tetragonal PbZr0.5Ti0.5O3(001) thin film (space group P4mm) with chromium (001) top and bottom electrodes shorted together, 17 cation planes thick, ending in PbO, ordered alloy, bcc Cr strained to fit the film, abrupt single-domain model, at the interface that the polarization points away from by r2SCAN+rVV10 (remark: not checked against measurements) → areal number density of film O to electrode Cr contacts 6.3 per nm², shortest O(film)–Cr(electrode) distance 1.69 angstrom, average contact length d_avg from oxygen in the film to chromium in the electrode 1.71 angstrom, areal number density of film Pb to electrode Cr contacts 6.3 per nm², shortest Pb(film)–Cr(electrode) distance 2.67 angstrom, average contact length d_avg from lead in the film to chromium in the electrode 2.67 angstrom